Simulation summary

TiN(111), with a full layer of O in the places of the next N, and H on one O in three, carrying the product of Ru(chd)(CO)3 → Ru(chd)(CO)2* + CO, reaction Ru(chd)(CO)2* + H2 → Ru(chd)(CO)(H2)* + CO, 10 Pa gas pressure, 0.93 nm² cell by transition-state theory on rev-vdW-DF2//r²SCAN+rVV10 (remark: not checked against measurements; the ligand could probably leave far faster unaided; the saddle may be that of another motion; with estimated vibrations) -> log10[k(250 °C)/s⁻¹] for the adsorbed precursor state reacting -6.3
amorphous HfO2 surface of 6.7 OH/nm² carrying the O-MoO2Br* product of the MoO2Br2 step O-H* + MoO2Br2 → O-MoO2Br* + HBr, reaction MoO2Br* + H2 → MoHOBr(OH)*, slab cell with a surface area of 1.19 nm² by optB88-vdW//r²SCAN+rVV10 (remark: not checked against measurements; one patch of a glass that a learned potential made) -> activation barrier from the adsorbed state 1.53 eV, transition-state energy relative to the separated reactants 1.39 eV, adsorbed-product state energy with respect to the isolated reactants 0.53 eV
(2×2)-O/Ru(0001) with 1/4 ML of O at hcp sites, HfCl4 adsorbed on a full inhibitor layer of aniline (bound by aniline → C6H6N* + ½ H2; 4.0 per nm²), less one molecule per cell,, slab cell with a surface area of 1.76 nm² by transition-state theory on optB88-vdW//r²SCAN+rVV10 (remark: not checked against measurements; with estimated vibrations) -> activation energy of non-dissociative desorption at 250 °C (Arrhenius) 1.98 eV, log10 k_des (k_des in s⁻¹) for desorption of the intact molecule at 150 °C -6.4, log10 k_des (k_des in s⁻¹) for desorption of the intact molecule at 250 °C -1.9, log10 k_des (k_des in s⁻¹) for desorption of the intact molecule at 350 °C 1.2
amorphous Al2O3 film surface with an areal OH density of 7.2/nm², reaction MoCl5 → MoCl4* + Cl* at a full inhibitor layer of octylphosphonic acid (bound by OctPO3H2 → OctPO3H2*; 4.5 per nm²), slab cell with a surface area of 1.11 nm² by rev-vdW-DF2//r²SCAN+rVV10 (remark: not checked against measurements; from a constrained structure, not a true saddle; one patch of a glass that a learned potential made; the reference layer relaxed to a lower form; the slab has a lower form) -> transition-state energy relative to the separated reactants 4.62 eV, activation barrier from the adsorbed state 5.10 eV, inhibitor-induced shift in transition-state energy (inhibited minus uninhibited surface, each at its best site) 6.03 eV
clean (110) facet of W, reaction C4H4N* + H2 → pyrrole + H* at a full inhibitor layer of pyrrole (bound by pyrrole → C4H4N* + ½ H2; 4.7 per nm²), slab cell with a surface area of 1.48 nm² by r²SCAN+rVV10 (remark: this method missed its lab check on layers' densities and losses; a barrierless path may exist; a lower path may exist; the saddle may be that of another motion) -> activation barrier from the adsorbed state 1.04 eV, transition-state energy relative to the separated reactants 0.78 eV
clean (111) facet of Cu, reaction CoCp(CO)2 → Co(C5H5)(CO)* + CO* (CoCp(CO)2 = dicarbonyl(cyclopentadienyl)cobalt) at a full inhibitor layer of acetic acid (bound by AcOH → C2H3O2* + ½ H2; 6.7 per nm²), less one molecule per cell,, slab cell with a surface area of 1.48 nm² by rev-vdW-DF2//r²SCAN+rVV10 (remark: not checked against measurements; the inhibitors move aside, over an unknown barrier) -> transition-state energy relative to the separated reactants 1.46 eV, activation barrier from the adsorbed state 2.01 eV, inhibitor-induced shift in transition-state energy (inhibited minus uninhibited surface, each at its best site) 2.06 eV, adsorbed-product state energy with respect to the isolated reactants 1.08 eV
amorphous SiO2 film surface with an areal OH density of 4.1/nm², bis(ethylcyclopentadienyl)ruthenium adsorbed on a full inhibitor layer of phenol (bound by phenol + OH* → C6H5O* + H2O; 4.1 per nm²), less one molecule per cell,, slab cell with a surface area of 1.45 nm² by transition-state theory on optB88-vdW//r²SCAN+rVV10 (remark: not checked against measurements; one patch of a glass that a learned potential made; the slab has a lower form; with estimated vibrations) -> activation energy of non-dissociative desorption at 250 °C (Arrhenius) 1.02 eV, log10 k_des (k_des in s⁻¹) for desorption of the intact molecule at 150 °C 6.1, log10 k_des (k_des in s⁻¹) for desorption of the intact molecule at 250 °C 8.4, log10 k_des (k_des in s⁻¹) for desorption of the intact molecule at 350 °C 10.0
a-Si3N4 slab terminated by NH2 (4.3 nm⁻²) and NH (4.3 nm⁻²), tricarbonyl(trimethylenemethane)ruthenium adsorbed on a full inhibitor layer of phenol (bound by phenol → C6H5O* + H*; 1.7 per nm²), less one molecule per cell,, slab cell with a surface area of 1.16 nm² by HSE06-D3(BJ)//r²SCAN+rVV10 (remark: not checked against measurements; one patch of a glass that a learned potential made; the slab has a lower form) -> adsorption energy of the intact molecule, negative when bound -0.83 eV